Computed values

[PBEsol] α-cristobalite SiO2(101) with 4.9 single silanols per nm², band of the torsion of OH bonded to Si (mixed with the bend of SeH bonded to Hf; one mode per cell) at the reacting site after the step O-HfCl3* + H2Se → O-HfCl2(SeH)* + HCl (earlier: HfCl4 binds at O-H and loses Cl as HCl), 1.6 nm² cell (remark: not checked against measurements; the product may have lower forms; less sure, as it couples to atoms that were held; rough, from few k-points): IR intensity per cell summed over both in-plane directions = 28 km/mol